{"formula": "thallium iodide", "sg": "Cmcm, No. 63", "case": "atomically thin sheet, 3 layers", "xc": "LDA", "ionization potential (IP) [eV]": 5.25, "expt.": "TlI (Cmcm): ionisation energy 5.6 eV (photoelectric emission)"}
{"formula": "Br1 N1 Sn2", "sg": "Pmn2_1, No. 31", "case": "atomically thin sheet, 1 layer", "xc": "PBE+D3(BJ)", "ionization potential (IP) [eV]": 5.31}
{"formula": "In3Se2S", "sg": "Cm", "case": "sheet, 1 layer", "xc": "PBE+D3", "remark": "doubtful", "ionization potential (IP) [eV]": 5.99}
{"formula": "InGa3Te2SeS", "case": "sheet", "xc": "PBE+D3(BJ)", "remark": "doubtful", "ionization potential (IP) [eV]": 5.37}